DFT results

We ran r2SCAN+U on the (001) surface of Mg4VO5 [I4/m] (ending in Mg4VO5 over Mg4VO5) and found that its surface formation energy is 1.1 J m⁻².
When the yttrium–nitrogen complex (Y_Zr–N_O) in ZrSiO4 (zirconium orthosilicate) [I41/amd] is calculated with PBE0, the (0/-) acceptor level above the valence band is 2.37 eV and the (-/2-) double acceptor level above the valence band is 3.37 eV.
When the (001) surface of SrV2O(PO4)2 [Pnma] (ending in O over O and VO2P) is calculated with r2SCAN+U, the sphere-integrated magnetic moment of the topmost vanadium atoms is 1.52 μ_B.
We ran r2SCAN+rVV10 with HSE06 band edges on lithium in an interstitial position (Li_i) in alpha-Bi2O5Se (remark: further charges may be stable) and found that its zero-phonon line energy E_ZPL for capture of a hole by the defect with charge 0 is 3.18 eV, its dFC (hole capture, initial charge state 0) is 1.86 eV, its average phonon energy ⟨ħω⟩ for hole trapping at a defect of charge 0 is 40 meV, its lower-bound Huang-Rhys factor for capture of a hole by the defect with charge 0 is 46.0, its classical NMP hole-capture barrier (initial charge state 0) is 0.24 eV and its luminescence band maximum for radiative capture of a hole by the defect with charge 0 is 1.32 eV.